Calculated properties

Calculations on intermetallic RuPt$_{5}$Al$_{6}$ (#12) with MACE-MPA-0 (machine-learned potential) yield a shear modulus (Hill average) of 60.28 GPa, a Young's modulus (Hill average) of 163.4 GPa, a highest zone-centre vibration of the computed cell of 323.3 cm⁻¹, a Poisson's ratio (Hill average) of 0.355, a longitudinal speed of sound in a polycrystal of 4.748 km/s and a transverse speed of sound in a polycrystal of 2.248 km/s.
With Stillinger-Weber (force field), we obtain for Cd$_{5}$SSe$_{3}$Te (#160) a volume of 28 Å³ per atom.
Calculations on intermetallic YCu$_{4}$Al$_{2}$ (#139) with PET-OMat-S (machine-learned potential) (remark: without LO-TO splitting) yield a highest zone-center phonon of 461 cm⁻¹.
With MACE-MPA-0 (machine-learned potential), we obtain for In$_{3}$AlPAs$_{3}$ (#160) (-1.5% uniaxial strain along [1-100]) a lowest optical phonon at the zone centre (negative if imaginary) of 36.72 cm⁻¹.
Calculations on TaCr2 (Fd-3m) with PBEsol+DMFT yield a largest lasting moment of a d shell in the paramagnet of 0.235 μB, a largest instantaneous moment of a d shell of 1.974 μB and a mass enhancement of the quasiparticles of 1.219.
With HSE06, we obtain for AlInGa2N2As2 (Pm, monoclinic) a calculated band gap of 0.5 eV.
With PBEsol, we obtain for the calcium cadmium zinc sulfide CaCdZn$_{2}$S$_{4}$ (#38) (-1.5% uniaxial strain along [100]) a calculated band gap of 1.6 eV.
Calculations on fluorite-type CoSi$_{2}$ with PBEsol yield a bulk modulus of 196 GPa. As measured, CoSi2 (Fm-3m) has a bulk modulus of 158 GPa (298 K, 660 Å film on Si(100), from fitted C11 and C12, Brillouin scattering).